DFT results

| Crystal | Space group | Method | Result |
|---|---|---|---|
| KNiPO4 | Pna21 | r²SCAN+U | ΔE to next VB (same spin) 0.00 eV |
| RbKGa3 | I4/mmm | r2SCAN meta-GGA | 4p-projected electron count per Rb site in the occupied bands 6.0; occupied Rb 4p band center relative to the valence band maximum -12.91 eV; 3p-projected electron count per K site in the occupied bands 6.0; occupied K 3p band center relative to the valence band maximum -15.78 eV; 4s-projected electron count per Ga site in the occupied bands 1.1; occupied Ga 4s band center relative to the valence band maximum -5.84 eV |